With GGA-PBEsol, we obtain for hexagonal Sc$_3$Ca (P$\bar{6}$m2) an elastic stiffness coefficient c$_{13}$ of 20.03 GPa, an elastic stiffness coefficient c$_{33}$ of 71.19 GPa, an elastic stiffness coefficient c$_{44}$ of 15.40 GPa, an unscreened plasma energy averaged over polarisation directions of 1.910 eV, an intraband plasma frequency ω$_p$ (E ∥ ab) of 1.997 eV and an unscreened plasma frequency along c of 1.723 eV. Calculations on tetragonal PtSiP$_2$ (P$\bar{4}$m2) with DFT-LDA yield an elastic stiffness coefficient c$_{13}$ of 119.4 GPa, an elastic stiffness coefficient c$_{33}$ of 233.3 GPa, an elastic stiffness coefficient c$_{44}$ of 52.79 GPa, a Poisson's ratio (Voigt–Reuss–Hill average) of 0.358, a polycrystalline longitudinal elastic wave velocity v$_l$ of 5.281 km/s and a v$_t$ (polycrystal) of 2.481 km/s. Calculations on trigonal ZnHg$_2$Be$_3$S$_6$ (P3m1) with GGA-PBEsol yield an elastic stiffness coefficient c$_{13}$ of 48.97 GPa, an elastic stiffness coefficient c$_{33}$ of 188.8 GPa, an elastic stiffness coefficient c$_{44}$ of 21.86 GPa, a Poisson's ratio (Voigt–Reuss–Hill average) of 0.324, a polycrystalline longitudinal elastic wave velocity v$_l$ of 4.702 km/s and a v$_t$ (polycrystal) of 2.399 km/s. Calculations on tetragonal LiCsSe (P4/nmm) with DFT-LDA yield an elastic stiffness coefficient c$_{13}$ of 18.07 GPa, an elastic stiffness coefficient c$_{33}$ of 37.43 GPa, an elastic stiffness coefficient c$_{44}$ of 11.76 GPa, a Poisson's ratio (Voigt–Reuss–Hill average) of 0.258, a polycrystalline longitudinal elastic wave velocity v$_l$ of 3.126 km/s and a v$_t$ (polycrystal) of 1.784 km/s.